| crystal | space group | theory | ΔHf [eV atom⁻¹] | experiment |
|---|---|---|---|---|
| F3Mn | C2/m | r²SCANh | -2.79 | F3Mn (C2/c): formation enthalpy = -1071.1 kJ/mol (298 K) |
| CoMnNa2O4 | Imma | r2SCAN | -1.77 | - |
| BaGe4K2 | R3m | r2SCAN | -0.37 | - |
| CrF2 | P42/mnm | r²SCAN+U | -2.65 | CrF2 (P21/c): formation enthalpy = -778 kJ/mol (298 K) |
| CeCoNi4 | Cmmm | r2SCAN | -0.24 | - |
| Cu4Sn3Ti2 | P3m1 | r2SCAN | -0.07 | - |
| BeCdP2Se | P2_1/c | PBE | -0.27 | - |
| Cr2MnO5 | C2/c | r2SCAN | -2.24 | - |
| Bi2Ir | P2_1/c | r²SCAN+rVV10 | -0.06 | - |
| Ge3Hf3IrOs2 | Ima2 | r2SCAN | -0.75 | - |
| NiS2 | Pbca | r²SCAN+rVV10 | -0.36 | NiS2 (Pa-3): formation enthalpy = -131.4 kJ/mol (298 K) |
| AuLi5O4 | C2/m | r2SCAN | -1.66 | - |
| Co3CuNi4 | I4/mmm | r2SCAN | 0.04 | - |
| BaHf2O6Sr | Imm2 | r²SCAN+rVV10 | -3.71 | - |
| BeMgRh | Pnma | PBE | -0.40 | - |
| Ba5C2O10Sr | C2 | r2SCAN | -2.55 | - |